First-principles data

| formula | symmetry | system | theory | calculated band gap [eV] |
|---|---|---|---|---|
| CuAl5 | Pmmm | (110) surface, 11.2 Å film | DFT (r2SCAN) | 0.00 |
| Ca₄GeNb₄Sn₃ | Amm2, No. 38 | - | hybrid DFT (HSE06) | 0.00 |
| Sc5ZrAu4 | P4/mmm | (101) surface, 9.8 Å film | hybrid DFT (HSE06) | 0.00 |
| RuSc₂Sn (110) | P4/mmm, No. 123 | 4.5 Å slab | hybrid DFT (HSE06) | 0.00 |